First-principles data

## Pr2MgGe2 (space group P4/mbm)
DFT (r2SCAN) results
density: 5.98 g/cm³
energy above competing phases: -29 meV/atom
states at Fermi level: 0.35 per eV per atom

## palladium tin selenide PdSnSe2 (space group Pmn21)
DFT (r2SCAN) results
density: 7.21 g/cm³
energy above competing phases: 39 meV/atom
cohesive energy: 3.52 eV/atom
states at Fermi level: 0.23 per eV per atom

## orthorhombic CaZrO3
DFT (r2SCAN) results
density: 4.62 g/cm³
energy above competing phases: -20 meV/atom
cohesive energy: 6.84 eV/atom
lab value: density 4.621 g/cm³ (perovskite type, X-ray cell volume)

## Y2ScRu (space group Pnma)
DFT (r2SCAN) results
density: 5.36 g/cm³
energy above competing phases: 21 meV/atom
cohesive energy: 4.96 eV/atom
states at Fermi level: 0.55 per eV per atom